{"formula": "TiAl", "sg": "P4/mmm", "case": "cleavage on the (110) plane, L10 structure, cut between atomic planes 1.41 Å apart, with Al outermost on one side and Ti on the other", "xc": "r2SCAN", "remark": "r2SCAN probably overstates the clean faces' magnetism", "rigid separation energy (at a rigid opening of 1.05 Å) [J/m²]": 1.914, "rigid separation energy (at a rigid opening of 1.4 Å) [J/m²]": 2.614, "rigid separation energy (at a rigid opening of 1.9 Å) [J/m²]": 3.343, "rigid separation energy (at a rigid opening of 2.6 Å) [J/m²]": 3.882, "rigid separation energy (at a rigid opening of 3.6 Å) [J/m²]": 4.138, "rigid separation energy (rigidly separated, far apart) [J/m²]": 4.222}